First-principles data

Within r²SCAN+rVV10, the rubidium potassium bismuth chloride Rb₂KBi₂Cl₉ (P321, #150) is found to have an effective mass of holes in the a–b plane of 3.0 m0 and a mh* along c of 0.72 m0. intermetallic CoAl₂ (Fd3̄m, #227) was studied in r2SCAN meta-GGA, where its optical dielectric constant (real part, 633 nm) equals 1.3 and its imaginary dielectric function ε2(633 nm) equals 19. Within HSE06 hybrid DFT, Sr₃LiSbO₆ (R3̄c, #167) is found to have a calculated direct gap Eg^dir of 5.41 eV, a calculated electronic band gap Eg with SOC included of 5.06 eV and a calculated minimum vertical band gap in the presence of SOC of 5.40 eV. C₃₆H₃₄N₂NiO₆ (P1̄, #2) was studied in r²SCAN+rVV10, where its C11 equals 19.2 GPa, its C12 equals 11.1 GPa, its C13 equals 10.2 GPa, its C22 equals 20.2 GPa, its C23 equals 11.6 GPa and its C33 equals 52.0 GPa.